Q: What does DFT (r2SCAN) give for Y2IrGe2 (space group C2/m)?
A: The net magnetic moment is 0.0 μB per atom.